Calculated properties

a 3-atom Mo cluster on Al(111); r2SCAN+rVV10 (remark: this method missed its lab check; reactions weren't searched for, so a lower one may exist); relative energy of the surface-bond-cleaving geometry versus the lowest-lying intact geometry: -2.17 eV
supported Mo4 cluster on SiO2(101) in the α-cristobalite phase, terminated with 4.9 Si-H groups/nm²; r2SCAN+rVV10 (remark: this method missed its lab check; reactions weren't searched for, so a lower one may exist); relative energy of the surface-bond-cleaving geometry versus the lowest-lying intact geometry: -2.23 eV
a 3-atom Ta cluster on bare TiC(100); r2SCAN+rVV10 (remark: this method missed its lab check; reactions weren't searched for, so a lower one may exist); relative energy of the surface-bond-cleaving geometry versus the lowest-lying intact geometry: -0.31 eV
a 5-atom Ru cluster on bare tetragonal W2N(001), of the β-Mo2N type; DFT (PBEsol) (remark: the surface is metastable, as it has a lower form; the same calculation in r2SCAN+rVV10 missed its lab check; reactions weren't searched for, so a lower one may exist); relative energy of the surface-bond-cleaving geometry versus the lowest-lying intact geometry: -2.56 eV
Rh_4 cluster on TiN(111) with NH at 100% of the next-layer N sites; r2SCAN+rVV10 (remark: an idealized termination; this method missed its lab check; reactions weren't searched for, so a lower one may exist); relative energy of the surface-bond-cleaving geometry versus the lowest-lying intact geometry: -2.31 eV
6-atom Co cluster on θ-TaN(0001) with a full layer of NH in the sites of the next N; DFT (PBEsol) (remark: an idealized termination; the same calculation in r2SCAN+rVV10 missed its lab check; reactions weren't searched for, so a lower one may exist); relative energy of the surface-bond-cleaving geometry versus the lowest-lying intact geometry: -0.98 eV
cluster of 4 Mo atoms on a single layer of 1T-SnS2; r2SCAN+rVV10 (remark: this method missed its lab check; reactions weren't searched for, so a lower one may exist); relative energy of the surface-bond-cleaving geometry versus the lowest-lying intact geometry: -4.98 eV
cluster of 2 W atoms on a single layer of 1T-HfS2; r2SCAN+rVV10 (remark: this method missed its lab check; reactions weren't searched for, so a lower one may exist); relative energy of the surface-bond-cleaving geometry versus the lowest-lying intact geometry: -1.28 eV
cluster of 4 Sn atoms on Si(111) terminated by a single H on each top Si atom; r2SCAN+rVV10 (remark: this method missed its lab check; reactions weren't searched for, so a lower one may exist); relative energy of the surface-bond-cleaving geometry versus the lowest-lying intact geometry: -0.16 eV
2-atom Pt cluster on bare β-Mo2N(001); DFT (PBEsol) (remark: the same calculation in r2SCAN+rVV10 missed its lab check; reactions weren't searched for, so a lower one may exist); relative energy of the surface-bond-cleaving geometry versus the lowest-lying intact geometry: -1.29 eV
cluster of 3 W atoms on a single layer of 1T-PtSe2; r2SCAN+rVV10 (remark: this method missed its lab check; reactions weren't searched for, so a lower one may exist); relative energy of the surface-bond-cleaving geometry versus the lowest-lying intact geometry: -7.50 eV
Fe_2 cluster on monolayer WSe2; r2SCAN+rVV10 (remark: this method missed its lab check; reactions weren't searched for, so a lower one may exist); relative energy of the surface-bond-cleaving geometry versus the lowest-lying intact geometry: -2.44 eV
4-atom Al cluster on Ru(0001), with a full layer of H in fcc hollows; r2SCAN+rVV10 (remark: this method missed its lab check; reactions weren't searched for, so a lower one may exist); relative energy of the surface-bond-cleaving geometry versus the lowest-lying intact geometry: -0.66 eV
W_2 cluster on the clean GaN(10-10) surface; r2SCAN+rVV10 (remark: this method missed its lab check; reactions weren't searched for, so a lower one may exist); relative energy of the surface-bond-cleaving geometry versus the lowest-lying intact geometry: -0.24 eV